Calculated properties

Calculations on the etch step PF3(g) → F (on 2 Mg) + PF2 (on 2 Mg and 1 O) (PF3 breaking its P-F bond) on uncovered MgO (100) crystal face (1.41 nm² supercell) with r2SCAN+rVV10 (remark: not checked against measurements; the path starts from an adduct; the product is barely a minimum; the saddle covers only a later part of the step; the saddle covers only part of the step; the saddle may be that of another motion) yield a reverse activation barrier of 0.00 eV.

Calculations on the etch step CCl4(g) → CCl3 (near the surface, with no covalent bond to it) + Cl (on 1 Al), where the CCl3 is held as a cation (CCl4 breaking its C-Cl bond) on adsorbate-free α-Al2O3(0001) (surface unit cell of 1.37 nm²) with RPBE//r2SCAN+rVV10 (remark: not checked against measurements; the product is barely a minimum) yield a reverse activation barrier, Ea,rev of 0.01 eV.

Calculations on an O dangling bond (backed by one Si) near the interface of SiO2 on Si0.75Ge0.25(001) strained to Si (5.3 Å into the amorphous SiO2 from interface 1, total charge 0, reaction: O-H + H′2 → O-H′ + HH′) with r2SCAN meta-GGA (remark: one path at one site in one model; the products have a lower arrangement; the same calculation in HSE06 missed its lab check) yield a reverse energy barrier of 2.81 eV.

Calculations on the reaction O-Hf(NEtMe)3* + AcOH → O-Hf(NEtMe)2(OAc)* + HNEtMe (co-reactant's ligand exchange; following O-H* + Hf(NEtMe)4 → O-Hf(NEtMe)3* + HNEtMe; the grafted Hf is bonded to one O and one OH of the surface) on SiO2(101) surface (α-cristobalite) bearing 4.9 OH/nm² as single silanols (surface cell area 1.63 nm²) with ωB97M-V//r2SCAN+rVV10 (remark: r2SCAN+rVV10 missed its lab check on barriers; a higher saddle may lie on the way; other bonds change too; the saddle may be that of another motion) yield a reverse barrier from the adsorbed products of 1.60 eV.